First-principles data

| compound | space group | theory | result |
|---|---|---|---|
| C17H17N3OS | P-1 | r2SCAN+rVV10 | nearest neighbours (C–H) 1.08 Å; nearest neighbours (C–O) 1.24 Å; nearest neighbours (C–N) 1.29 Å; nearest neighbours (C–C) 1.37 Å; nearest neighbours (C–S) 1.73 Å |
| CaYPt₂Ga₂ | P3̄m1 | r²SCAN | nearest neighbours (Pt–Ga) 2.53 Å; nearest neighbours (Y–Pt) 3.03 Å; nearest neighbours (Ca–Ga) 3.19 Å |